Computed values

1. alpha-quartz SiO2 (space group P3_221), B substituting for Si complexed with a F interstitial, most stable geometry for each charge state: DD-r²SCAN (remark: the supercell may bias an open shell's anisotropy; not checked against measurements) sensitivity of the defect formation energy to biaxial tensile strain in the (001) plane, charge state -1, electron chemical potential at the VBM -16 meV/%, strain derivative of the defect formation energy for uniaxial stress along [100] (tensile strain positive), charge state -1, E_F at the VBM, minimum over defect orientations -29 meV/%, formation energy change per unit tensile strain under [100] uniaxial stress, highest value over orientations, q = -1, E_F at the valence band maximum 10 meV/%
2. Ru(CO) + Cl⁺ + 2e⁻ channel in the electron ionization of gas-phase RuCl(CO): PBE0-D3(BJ)//ωB97X-D3(BJ) (remark: not checked against measurements; a ground state's spin is unsure) E_th (thermochemical, 0 K) 16.57 eV
3. gaseous SiH3(Me-amd), name: (N,N'-dimethylacetamidinato)silane: binary-encounter-Bethe (BEB) theory on Hartree-Fock orbitals with an ωB97M-V threshold (remark: not checked against measurements) maximum total electron-impact ionization cross section 18.0 Å², electron impact energy at maximum σ_ion 74 eV
4. clean TiN(100), reaction [C4H10N]* + Ru(tmm)(CO)3 → [C4H10N]Ru(tmm)(CO)2* + CO (Ru(tmm)(CO)3 = tricarbonyl(trimethylenemethane)ruthenium) at a full inhibitor layer of butylamine (bound by BuNH2 → C4H10N* + ½ H2; 5.6 per nm²), less one molecule per cell,, surface cell area 1.78 nm², p = 10 Pa: transition-state theory on r²SCAN+rVV10 (remark: not checked against measurements; a higher saddle may lie on the way; a spectator ligand has slipped on or left its metal; an unconfirmed saddle; its electronic state is in doubt; the separated products may be too high; with estimated vibrations) log10 of the site-normalised net rate (s⁻¹) at 150 °C, parallel reactions not considered -22.0, log10 of the site-normalised net rate (s⁻¹) at 250 °C, parallel reactions not considered -18.4, log10 of the site-normalised net rate (s⁻¹) at 350 °C, parallel reactions not considered -15.8
5. the asymmetric 83° grain boundary (1 0 -1)/(-3 3 -2) in C11b WSi2: DFT-r2SCAN largest interstitial void radius (void center to nearest nucleus) 2.10 angstrom
6. bare amorphous InGaZnO4, N atom (bonded to H and 2 Si, and to Ga of the surface; donating an H bond to O) of intact adsorbed SiMe3(NHSiMe3), coverage 0.86 per nm²: HSE06 ΔSCF on r²SCAN+rVV10 geometries (remark: not checked against measurements; one small patch, and a learned potential made the glass; a bond of the surface opens) core-level N 1s binding-energy shift (relative to N bonded to H and 2 Si in gaseous SiMe3(NHSiMe3)) 1.58 eV
7. second transition state in the aqueous oxidation of the Ge-H bond of Ge(SiH3)2(OH)-H (a cluster model of SiGe) by HO2⁻, 3 further explicit waters, etchant at 1 mol/L, multistep oxidation; at this point: H-O forms, Ge-H breaks and O-O breaks: ωB97M-V/SMD//B3LYP-D4 (remark: probably too high, as this functional overestimates saddles with a long O-O bond) Ge-H WBO (bond to leaving group) 0.58, IAO partial charge of the central Ge 0.59 e, charge of the departing H atom in the intrinsic atomic orbital basis -0.02 e
8. surface-hydroxylated m-HfO2(-111) (2.3 OH_t and 2.3 OH_br per nm²), surface Hf atom (bonded to 6 O, and to O of the adsorbate; 1.8 Å below the adsorbate-free surface's top heavy atom; one of 2 alike) beside the adsorbed product of the step O-H* + SiPh(OMe)3 → O-SiPh(OMe)2* + MeOH, θ = 0.76 nm⁻²: r²SCAN ΔSCF on r²SCAN+rVV10 geometries (remark: its lab check passed, but had no case like this; its calibration, in a metal, may not carry over; the product may have lower forms; less sure for a transition metal in a compound) Hf 4f7/2 binding energy (referenced to the vacuum level of the adsorbate-free surface, calibrated to one measured line) 21.38 eV
9. atomic S/NiAl(110), clean surface, θ = 1.08 nm⁻²: RPBE (remark: the same calculation in r2SCAN+rVV10 missed its lab check) adsorption energy, defined as E(adsorbate/surface) − E(surface) − E(free adsorbate) -4.45 eV
10. 2-atom Mo cluster on bare C54-TiSi2(001), lowest-energy flat-lying configuration: r²SCAN+rVV10 (remark: the thin slab distorts; the surface is metastable, as it has a lower form) shortest Mo-Mo bond length in the cluster 2.40 angstrom, shortest interatomic distance to Si in the surface 2.37 angstrom, net Bader charge of the cluster -0.64 e, sum of the Hirshfeld spin moments of the cluster atoms 1.8 Bohr magnetons, adhesion energy relative to the free cluster frozen in its supported geometry (positive = bound) 6.58 eV
11. gaseous CoH2Cl⁻, quartet, anion of: chlorodihydridocobalt: ωB97X-D3(BJ) Co Hirshfeld charge -0.01 e, net charge on each H atom from Hirshfeld population analysis -0.25 e, Cl Hirshfeld charge -0.49 e, Hirshfeld spin density on Co 2.74, Hirshfeld spin population per H atom 0.08, Hirshfeld spin density on Cl 0.09
12. bare Cu(111) slab, reaction HBpin → B(pin)* + H* (HBpin = pinacolborane), 0.88 nm² periodic slab model: rev-vdW-DF2//r²SCAN+rVV10 (remark: not checked against measurements) reaction energy with the products still adsorbed, referenced to the separated reactants -0.39 eV
13. ordered Hf0.5Zr0.5O2 (space group Pc), H interstitial complexed with a H interstitial, polar orthorhombic phase, Hf and Zr in alternate (001) planes, charge -1, spin 1/2, about C1 symmetry, nucleus: Zr with 7 O at 2.06 to 2.33 Å and 1 H at 2.22 Å, 3.71 Å from the atom with the most spin: DFT-HSE06 (remark: not checked against measurements; this charge is never the stable one) ⁹¹Zr quadrupole coupling constant C_Q -19.5 MHz, nuclear quadrupole coupling asymmetry η 0.62
14. adsorbed SiH3CH3 on Si-terminated NiSi2(111): rev-vdW-DF2 (remark: this method missed its lab check on binding energies) harmonic ΔG_ads at 200 °C, 10 Pa 0.77 eV, harmonic ΔG_ads at 300 °C, 10 Pa 0.98 eV, harmonic ΔG_ads at 400 °C, 10 Pa 1.18 eV
15. Pd (111) surface, no adsorbates, etch step CHF3(g) → CHF2 (on 1 Pd) + F (on 3 Pd) (CHF3 breaking its C-F bond), in-plane supercell area: 1.05 nm2: r²SCAN+rVV10 (remark: r2SCAN+rVV10's magnetism here may be an artefact) ΔE_ZPE for the barrier measured from the adsorbed state -0.16 eV, ΔZPE of the transition state relative to the separated reactants -0.16 eV, zero-point correction to the adsorption energy before reaction 0 eV, ΔZPE of reaction (separated reactants → product) -0.08 eV
16. 4-layer stack of BN in Ab Bc Cb Ba stacking, stacking listed bottom to top, anions in uppercase: r²SCAN+rVV10 lattice constant a (taken from the isolated layer and kept fixed) 2.498 angstrom
17. AlN (space group P6_3mc), hexagonal wurtzite, tensile loading parallel to [2-1-13], cell otherwise free to deform: DFT-r2SCAN transverse strain along [01-10] at 1% tensile strain -0.2 %, transverse strain along [01-10] at 2.5% tensile strain -0.4 %, transverse strain along [01-10] at 5% tensile strain -0.8 %, transverse strain along [01-10] at 7.5% tensile strain -1.1 %, transverse strain along [01-10] at 10% tensile strain -1.3 %, transverse strain along [01-10] at 12.5% tensile strain -1.4 %
18. *Al(C2H5)2I → *Al(C2H5)I + *C2H5 on the Al-terminated (110) facet of Al3Ta: harmonic transition-state theory on optB88-vdW//rev-vdW-DF2 (remark: the same calculation in rev-vdW-DF2 missed its lab check on barriers; no saddle was found on the path) log10(k_1/s⁻¹), forward step, T = 200 °C 12.0, log10(k_1/s⁻¹), forward step, T = 300 °C 12.5, log10(k_1/s⁻¹), forward step, T = 400 °C 12.8, log10 of the reverse reaction rate per site in s⁻¹ at unit coverages and 300 °C 13.1, log10 of the reaction probability per gas-surface collision at 300 °C 0.0
19. zinc-blende Si0.5Ge0.5, H interstitial, an ordered alloy, charge 0, spin 1/2, about C3v symmetry, nucleus: Si with 4 Ge at 2.40 to 2.41 Å and 1 H at 2.54 Å, 5.92 Å from the atom with the most spin, mean of 3 alike: DFT-HSE06 (remark: this charge is never the stable one; probably depends on the cell's size; sensitive to the k-mesh; the isotropic part lacks core polarization) smallest-magnitude principal value of the ²⁹Si hyperfine tensor 1.82 MHz, ²⁹Si principal hyperfine coupling constant (intermediate in magnitude) 2.04 MHz, largest-magnitude principal component of A(²⁹Si) -5.52 MHz
20. AlB2-type VB2: RPBE + Boltzmann transport with electron-phonon scattering (remark: the same calculation in r2SCAN missed its lab check) a-axis phonon-limited resistivity at 295 K 9.58 μΩ-cm, ρ_c(295 K), phonon-limited 7.04 μΩ-cm, phonon-limited electrical resistivity at 295 K from the direction-averaged conductivity 8.55 μΩ-cm, phonon-limited electron mean free path at 295 K, calculated as ρλ divided by the phonon-limited resistivity 8.48 nm
21. reaction Rh(EtCp)(cod)* → Rh(cod)* + (EtCp)* on Rh(111), cod: 1,5-cyclooctadiene: optB88-vdW//rev-vdW-DF2 (remark: the same calculation in rev-vdW-DF2 missed its lab check; the path may rise further; only an estimate, as no saddle converged) activation energy from the adsorbed reactant 0.70 eV, E_TS relative to the gas-phase reactant -0.93 eV
22. KHg (space group P-1), r2SCAN-relaxed structure, a < b < c: PBEsol + Boltzmann transport with a constant mean free path (remark: the same calculation in r2SCAN missed its lab check; so anisotropic that a polycrystal's value can lie far from the mean) 295 K Hall concentration (unsigned, from the mean Hall coefficient) 2.11 ×10²² cm⁻³, carrier Hall mobility normalised to a mean free path of 1 nm at 295 K 0.739 cm²/(V s)
23. acid hydrolysis of the Ge–O bond in Ge(OH)2F-OSiH3 (a cluster model of SiGe oxide) with aqueous H3O⁺, 3 additional explicit water molecules, 1 M etchant, associative mechanism: ωB97M-V/C-PCM//B3LYP-D4 (remark: this method missed its lab check; probably too high, as the hydronium must stay beside the bond) ΔG of the reactant complex vs. separated reactants (25 °C) 40.5 kJ mol⁻¹, Gibbs free energy of the first transition state (Ge-O bond formation) relative to the separated reactants at 25 °C 47.5 kJ mol⁻¹, G_rel of the 1st intermediate (adduct, T = 25 °C, referenced to separated reactants) 41.8 kJ mol⁻¹, ΔG(separated reactants → TS2) at 25 °C with 2 H transfers in TS2 57.7 kJ mol⁻¹, relative Gibbs energy of the adduct INT2 (25 °C, separated reactants as zero) 53.7 kJ mol⁻¹, Gibbs free energy change from the isolated reactants to transition state 3 (germanium–oxygen bond scission) at 25 °C 57.3 kJ mol⁻¹
24. CH2N* → HCN* + H* on Hf/N-terminated HfN(100): optB88-vdW//rev-vdW-DF2 (remark: the same calculation in rev-vdW-DF2 missed its lab check; the program warned about an electronic state) activation energy from the adsorbed reactant 0.55 eV
25. IrSb (space group P6_3/mmc), r²SCAN geometry: PBEsol + Boltzmann transport with a constant mean free path (remark: not checked against measurements; the lattice has imaginary phonons at 295 K in one or more functionals) transverse ordinary magnetoresistance Δρ/ρ_0 (three-axis mean, B × mean free path = 100 T·nm) 0.63 %, transverse ordinary magnetoresistance Δρ/ρ_0 (three-axis mean, B × mean free path = 1000 T·nm) 20 %, orbital Δρ_∥/ρ_0 averaged over three axes at Bℓ = 100 T·nm 0.18 %, orbital Δρ_∥/ρ_0 averaged over three axes at Bℓ = 1000 T·nm 5.2 %
26. gas-phase ion-pair formation e⁻ + GaMe(OSiH3) → GaMe⁺ + SiH3O⁻ + e⁻: CCSD(T)//ωB97X-D3(BJ) (remark: not checked against measurements) E_th (thermochemical, 0 K) 7.82 eV
27. thermal ALD of Mo3Si on Si-terminated Mo3Si(110) from MoO2Cl2, then SiH3CH3, doses: 10 Pa for 2 s then 100 Pa for 10 s, with 5 s purges: a mean-field microkinetic model on r²SCAN+rVV10//rev-vdW-DF2 (worse than guessing on published processes) (remark: this model missed its lab check; some by-products' volatility is assumed; saturation is unsure, as dense layers rebuild the surface; no growth of Mo3Si, with solid SiO2 favoured; that may be false, as this functional puts deposition too far uphill) net GPC (Mo, 300 °C) 0.00 atoms/nm², net GPC (Si, 300 °C) 0.00 atoms/nm², net GPC (Mo, 400 °C) 0.00 atoms/nm², net GPC (Si, 400 °C) 0.00 atoms/nm²
28. polar orthorhombic ZrO2 (space group 29) with cation-site Mg at 6.25% and compensating O vacancies on 3.12% of the O sublattice, (001) film, +2% biaxial strain, one Zr30Mg2O62 SQS: r²SCAN+rVV10 mean net Bader charge of Mg 1.77 e, mean net Bader charge of Zr 2.68 e, mean net Bader charge of O -1.36 e
29. aqueous oxidation of the Ge-H bond of GeH(GeH3)2-H (a cluster model of germanium) by H2O2 with F⁻, +3 explicit H2O, [preassociated etchant] = 1 M, one-step oxidation: ωB97M-V/SMD//B3LYP-D4 (remark: this method missed its lab check; probably too high, as this functional overestimates saddles with a long O-O bond) Gibbs energy of the transition state relative to the separated reactants (Ge-O forms, H-O forms, Ge-H breaks, O-O breaks and H transfer, 25 °C) 161.1 kJ/mol
30. 4H-SiC (space group P63mc), interstitial C, 4H polytype, charge +2, Cs symmetry, local vibrational mode: the highest of 2, mainly a stretch of C-C: DFT-r2SCAN harmonic wavenumber ν̃ 1744 cm-1, ω_harm (¹²C → ¹³C at the defect's C) 1710 cm-1, harmonic vibrational frequency with carbon-13 substituted for carbon-12 at a neighboring site 1.27 Å from the defect's carbon atom 1710 cm-1
31. amorphous ternary oxide containing gallium and zinc in a mole ratio of 2 to 1, Ga atom (bonded to 4 O; 2.41 Å from the defect) at an O vacancy holding one H (charge +1; as H on metal; the missing O was bonded to 3 Ga; nearest metals Ga at 1.9 Å, Ga at 2.4 Å, Ga at 2.6 Å, Ga at 3.0 Å and Zn at 3.3 Å): DFT-r2SCAN (remark: such values missed their lab check; a learned potential made the glass; includes a lasting rearrangement of the glass) ⁷¹Ga C_Q 27.5 MHz, asymmetry parameter of the nuclear quadrupole interaction 0.43
32. hydrogen interstitial (H_i) in a-In-Ga-Zn-O with In:Ga:Zn = 2:2:1, structure 6, 168 atoms per cell: HSE06 + transition-state theory with r²SCAN prefactors (remark: a learned potential made the glass; the activation energy is too high, to judge by measurements; corrected for the glass's own relaxation) E_a(D) of the defect (q = +1, 100–400 °C) 1.28 eV, log10 of the diffusion prefactor in cm²/s (charge +1, 100 to 400 °C) -1.3